According to PBEsol, Co₃IrPt₈ (C2/m) has a bulk elastic modulus of 275 GPa.
At the PBEsol level, CdP₂Rb₄ (R-3m) shows a CBM effective mass of 0.26 m0.
At the PET-OMat-S (machine-learned potential) level, Al₂In₃N₅ (R3m) shows a mean atomic volume of 13.8 A^3/atom.
At the PBEsol level, KH3N3C3O3Cl (R3m) (remark: doubtful: it relaxed to a cell whose proportions differ from the given one's by over 8%) shows a minimum optical phonon frequency ω_min at the Γ point (imaginary modes negative) of 36.61 1/cm, a ⟨ε_∞⟩ of 2.180, an orientationally averaged refractive index in the long-wavelength limit of 1.476 and a Δn (n_e − n_o) of -0.222.
According to PET-OMAD-S (machine-learned potential), As₂Be₃PRbZn (Pmm2) has a minimum optical phonon frequency ω_min at the Γ point (imaginary modes negative) of -56.94 1/cm.
At the OFR2 level, YHfAl (P4/nmm) shows a density of states within about 0.2 eV of the Fermi energy of 0.967 states/eV per atom.
According to r2SCAN, Cd₂Hg₂Se₅Zn (Cm) has a mean atomic volume of 27.8 A^3/atom.
According to LDA, Zr2Pt2GeC (R3m) (remark: doubtful: it includes the strain energy of another functional's geometry) has a formation enthalpy of -0.23 eV per atom.
According to PBEsol, BaOSeZn (Cmcm) has a mean atomic volume of 20.2 A^3/atom.
According to PET-MAD-S 1.6 (machine-learned potential), Al₂NP (Pmn2₁) (remark: without LO-TO splitting) has a highest phonon wavenumber at q = 0 (without LO–TO splitting) of 635 1/cm.
At the r2SCAN level, CoHg₂Ni (P4/mmm) (remark: not the ground state) shows a density of states within about 0.2 eV of the Fermi energy of 0.495 states/eV per atom, a mean Fermi speed of 5.456 10⁵ m/s, a near-E_F spin polarization of -11.46 % and a largest local magnetic moment (spin contribution) of 1.845 Bohr magnetons.
At the r2SCAN level, Ba₂CaOSi (C2/m) shows a bulk elastic modulus of 43 GPa.
At the BLYP level, H₂HfSe (R3m) (biaxial ε_∥ = -0.75%, (0001) plane) (remark: without LO-TO splitting) shows a highest phonon wavenumber at q = 0 (without LO–TO splitting) of 1354 1/cm.
According to BEEF-vdW, Au₂BiIn (Pmmn) has a mean atomic volume of 25.9 A^3/atom.
According to B3LYP, HgKRbTe (F-43m) has an energy at which optical absorption first reaches 10 per micrometre of 3.006 eV, a reflectance (589 nm) of 20.35 %, a 589 nm refractive index of 2.644, a k at 589 nm of 0.000, a 193 nm refractive index of 2.226 and a k at 193 nm of 0.846.
According to r2SCAN, Al5As2Sb3 (R-3m) (-2% biaxial strain in the (11-20) plane) has a minimum optical phonon frequency ω_min at the Γ point (imaginary modes negative) of 46.93 1/cm.
According to r2SCAN, PdSe₂ (Pnnm) has a density of states within about 0.2 eV of the Fermi energy of 0.531 states/eV per atom, a Drude ħω_p (rms average over x, y and z) of 4.478 eV and an orientation-averaged ρλ product of 13.99 10⁻¹⁶ Ω m².
According to r2SCAN, Ag₃K₂RbSb₂ (R-3m) has a mean atomic volume of 31.8 A^3/atom.
At the PET-OMat-S (machine-learned potential) level, Sr6PtAg (Amm2) shows a formation enthalpy of -0.34 eV per atom.
According to r2SCAN, AlCa₂O₆Ta (Fm-3m) has a ⟨ε_∞⟩ of 4.024, an orientationally averaged refractive index in the long-wavelength limit of 2.006 and a Δn (n_e − n_o) of 0.000.
At the PBEsol level, cotunnite HfO₂ (-3% [010] uniaxial strain, lateral dimensions fixed) shows a computed band gap of 3.00 eV. Measurements on unstrained HfO2 (phase not stated) find a band gap of 5.9 eV.
At the LDA level, RhTi₃ (Fm-3m) (remark: not the ground state) shows a density of states within about 0.2 eV of the Fermi energy of 1.518 states/eV per atom, a mean Fermi speed of 3.139 10⁵ m/s and a largest local magnetic moment (spin contribution) of 0.000 Bohr magnetons.
At the HSE06 level, HfZr2NbN4 (Pmm2) shows a computed band gap of 0.00 eV.
At the MS-B86bl level, CdSe₃TeZn₃ (Cm) (remark: doubtful: it includes the strain energy of another functional's geometry) shows a formation enthalpy of -0.52 eV per atom.
At the PET-MAD-S 1.6 (machine-learned potential) level, BeZnS2 (P-4m2) shows a G_H of 48.13 GPa, an E_VRH of 121.1 GPa, a relative total energy (I-42d phase taken as zero) of 18.93 meV/atom, a Poisson's ratio (Voigt–Reuss–Hill average) of 0.258, a polycrystalline longitudinal elastic wave velocity v_l of 6.591 km/s and a transverse acoustic velocity v_T in polycrystalline form of 3.763 km/s.
According to PBEsol, Cs₂MgSiTe₄ (I-42m) has a bulk elastic modulus of 17 GPa.
At the SevenNet-l3i5+D3(BJ) (machine-learned potential) level, ZnHgS2 (P3m1) shows a mean atomic volume of 22.7 A^3/atom.
According to WC, OSc₆ (P-31m) (pressure: 1.5 GPa) has a density of states within about 0.2 eV of the Fermi energy of 1.514 states/eV per atom.
At the PBEsol level, SiSn (Cm) (pressure: 6 GPa) (remark: without LO-TO splitting) shows a highest phonon wavenumber at q = 0 (without LO–TO splitting) of 498 1/cm.
At the HISS+SOC level, CsHSe (P2₁/m) shows a computed band gap of 3.94 eV.
According to PBEsol+D3(BJ), Br₂H₂I₃In (P1) (remark: doubtful) has a CBM effective mass of 0.64 m0.
According to evGW0@r2SCAN, O₈PtSe₂ (C2/m) has a computed band gap of 4.88 eV.